At the r²SCAN level, Al2PSb [P3m1] (-0.5% uniaxial strain along [11-20]) shows a softest optical mode frequency at q = 0 (negative if unstable) of 76.05 cm-1.
According to MACE-MPA-0 (machine-learned potential), Heusler TiNi2Al has a softest optical mode frequency at q = 0 (negative if unstable) of 132.7 cm-1.
According to CHGNet 0.3.0 (machine-learned potential), tetragonal MnFe [P4/mmm] has a softest optical mode frequency at q = 0 (negative if unstable) of 138.5 cm-1.
According to revPBE, rutile zinc fluoride has a softest optical mode frequency at q = 0 (negative if unstable) of 45.00 cm-1.